First-principles data

optB88-vdW//rev-vdW-DF2 run on the reaction Ir(Me-amd)(CO)2* → Ir(Me-amd)(CO)* + CO* on Ir(111) precovered with 5.6 CO per nm², 1.61 nm² cell, Me-amd: N,N'-dimethylacetamidinate (remark: the same calculation in rev-vdW-DF2 missed its lab check on clean surfaces' barriers; the barrier may be too high, as the path starts above the reactants' lowest state) finished: activation barrier from the adsorbed reactant = 0.27 eV, energy of the transition state relative to the gas-phase reactant = -2.26 eV, energy of the transition state less that on the clean surface, both relative to the gas = 0.95 eV
RPBE run on F diffusion along the Σ5 (001) twist grain boundary in bcc Mo (remark: the same calculation in r2SCAN missed its lab check) finished: energy of the substitutional F above the most stable state of F there = 0.38 eV, energy of the interstitial F above the most stable state of F there = 0.00 eV
HISS run on gallium arsenide (GaAs), interstitial H next to a N-on-As substitution, spin-polarized, total moment 1 μB at charge state 0 and 0 μB at charge state -1, not the lowest-energy structure but a metastable one at charge state 0 (remark: from an extrapolated curve; such values missed their lab check) finished: relaxation energy (charge 0, from the geometry of charge -1) = 1.06 eV
rev-vdW-DF2 run on reaction H2* → 2 H* on Al-terminated γ-TiAl(110) precovered with 7.3 I per nm², A = 1.37 nm² (remark: this method missed its lab check on clean surfaces' barriers; the surface itself rearranges; counts from the reactant's rearranged layer; the search may have missed a lower arrangement of the layer; may include a further rebuilding of the surface; the saddle is mainly another motion than the bond's breaking; it binds differently on the clean surface) finished: energy of the transition state less that on the clean surface, both relative to the gas = -0.08 eV
rev-vdW-DF2 run on SiH₂Cl₂* scission to SiH₂Cl* + Cl* on Si-terminated CoSi₂ (111) precovered by 9.0 Cl nm⁻², A = 1.12 nm² (remark: this method missed its lab check on clean surfaces' barriers; the surface itself rearranges; the barrier may be too high, as the path starts above the reactants' lowest state; may include a further rebuilding of the surface) finished: activation barrier from the adsorbed reactant = 3.32 eV
HSE06 run on α-quartz silica, C-on-Si substitution next to a C-on-Si substitution, most stable configuration of each charge state (remark: depends on the cell's size; the pair may not be bound; not checked against measurements) finished: relaxation volume (charge 0) = -65.3 Å³, slope of the formation energy with tensile biaxial strain in the (001) plane (charge 0) = 223 meV/%, slope of the formation energy with tensile strain under uniaxial stress along [100] (charge 0, minimum over orientations) = 79 meV/%, slope of the formation energy with tensile strain under uniaxial stress along [100] (charge 0, maximum over orientations) = 137 meV/%
HSE06 run on 4H-silicon carbide, interstitial O next to a Ti-on-Si substitution, 4H polytype, charge +1, spin 1/2, on the quasi-cubic site of Si, about Cs symmetry, nucleus: Si with 4 C at 1.84 to 1.88 Å, 1.84 Å from the atom with the most spin, mean of 2 alike (remark: the isotropic part lacks core polarization) finished: isotropic ²⁹Si hyperfine coupling a = 23.6 MHz, axial ²⁹Si hyperfine coupling b (A∥ = a + 2b) = -0.67 MHz
DD-PBE0 on HSE06 geometries run on aluminum nitride (AlN), Ge-on-Al substitution next to a C-on-N substitution, charge -1, spin 1/2, about Cs symmetry, nucleus: Al with 4 N at 1.85 to 1.91 Å, 3.16 Å from the atom with the most spin, mean of 2 alike (remark: this charge is never the stable one) finished: quadrupole coupling eQVzz/h of ²⁷Al = -2.85 MHz, net spin on the atom (in its Voronoi cell) = 0.009 electrons
r2SCAN run on W [Pm-3n], Zr on W's site, the lowest of the inequivalent sites (remark: not checked against measurements) finished: solution energy (against bulk Zr) = 0.41 eV
r2SCAN+rVV10 run on stepped Ag(100) surface with a single Mo adatom at a close-packed step (remark: this method missed its lab check on metal adatoms; the adatom is metastable, as it's lower once it enters or rearranges the surface) finished: adsorption energy at the step's foot, from the free atom (negative if bound) = -2.569 eV
LAK on r2SCAN geometries run on a-GaZnO (Ga:Zn = 1:1), Zn atom (bonded to 4 O; 3.18 Å from the defect) at interstitial H (charge -1; as H on metal; nearest metals Zn at 1.7 Å, Ga at 1.8 Å, Zn at 3.1 Å, Zn at 3.2 Å and Ga at 3.2 Å) (remark: such values missed their lab check; a learned potential made the glass; usually not the lowest form at this charge; the sign means little, as η is near 1) finished: quadrupole coupling C_Q of ⁶⁷Zn = 19.9 MHz
r2SCAN+rVV10 run on non-crystalline La₂Si₂O₇, one H2 molecule, at one cell's bottleneck, in a ring of 2 La, 3 Si and 5 O atoms, centred 0.85 Å from the nearest atom of the undisturbed glass, closest contact H to O 2.03 Å, at the transition state (remark: a learned potential made the glass; bonds of the glass change) finished: Bader charge of the molecule = -0.01 e, bond length in the molecule = 0.756 Å, largest displacement of an atom of the glass = 1.86 Å, strain energy of the glass = 0.79 eV, strain energy that stays once the gas is removed = 0.12 eV
rev-vdW-DF2//r2SCAN+rVV10 run on SF6 adsorbed on fluorinated bixbyite In2O3(111), with 3.4 bridging F per nm², coverage 0.56 per nm², intact (remark: not checked against measurements) finished: adsorption energy (negative if bound) = -0.29 eV
r2SCAN+rVV10 run on 2D PbGeSSe sheet with the SnS prototype structure, Ge and Se on the upper face and Pb and S on the lower face, in a form that is relaxed from a start with the two planes slid opposite ways, and the metals close together between the chalcogens, on the polar form's lattice (remark: not checked against measurements) finished: energy relative to the polar form = 353.67 meV per 4-atom cell
TASK on r2SCAN geometries run on heavily doped InP (F-43m) with 1.56% substitution of In by Hg ([Hg] = 3.1×10²⁰ cm⁻³), neutral dopants in a periodic supercell, lattice constants fixed at the undoped r2SCAN+rVV10 values, without SOC (remark: not checked against measurements) finished: band velocity relative to the undoped band's (corrected for the array's band folding, at the Fermi surface) = 0.93, spectral weight kept by the unfolded band (at the Fermi surface) = 83 %, share of the band on Hg (at the Fermi surface) = 4.3 %, share of the band on the replaced atom before doping (at the Fermi surface) = 0.4 %
transition-state theory on r2SCAN+rVV10 with PBEsol's prefactor run on a single Fe adatom at a B step (with a triangular microfacet) of Rh(111) (remark: this method missed its lab check on barriers; the slab's magnetism may be an artefact) finished: rate per path of hopping along the step's foot (25 °C) = 54000 s⁻¹, rate per path of hopping along the step's foot (100 °C) = 1.8e+06 s⁻¹, rate per path of hopping along the step's foot (250 °C) = 1e+08 s⁻¹, rate per path of hopping along the step's foot (400 °C) = 9.7e+08 s⁻¹